{"compound": "MgZnTe₃", "space_group": "Pnma", "method": "HSE", "calculated electronic band gap [eV]": 1.55}
{"compound": "NaSbP2S6", "space_group": "P21", "method": "r²SCAN", "net magnetization [μB/atom]": 0.00}
{"compound": "iron(II) oxide", "space_group": "C2/m", "method": "r²SCAN", "crystal density [g/cm3]": 5.37, "energy relative to competing phases [meV/atom]": 183, "cohesive energy per atom [eV per atom]": 5.00, "experiment": "FeO (Fm-3m): cohesive energy 932 kJ/mol (heats of formation); FeO (wüstite, Fm-3m): density 5.7 g/cm³"}
{"compound": "Rh₂Zr₂O₇(331) surface", "space_group": "Fd3̄m", "method": "r²SCAN", "remark": "may be polar", "surface energy σ [J/m^2]": 1.42}
{"compound": "Mg₄Ti₂O₅N", "space_group": "P3̄m1", "method": "r²SCAN", "crystal density [g/cm3]": 4.21, "energy relative to competing phases [meV/atom]": 13, "cohesive energy per atom [eV per atom]": 5.69, "density of states at the Fermi level [per eV per atom]": 0.13}
{"compound": "Ni2CdIn", "space_group": "Fm-3m", "system": "spin-orbit: if heavy", "method": "r²SCAN", "logarithmic moment ω_log of the Eliashberg spectral function at the r2SCAN level, after any spin-orbit correction [meV]": 10.8, "electron–phonon coupling constant times mean square phonon energy [meV²]": 52}
{"compound": "Ag4CuI5", "space_group": "I-4", "system": "element: Ag", "method": "r²SCAN+rVV10", "vdW-corrected r2SCAN ω_min over optical modes at Γ and cell-doubling modes [cm⁻¹]": 15}
{"compound": "CuPdTe₂I", "space_group": "Pnma", "method": "r²SCAN", "incompressibility [GPa]": 57}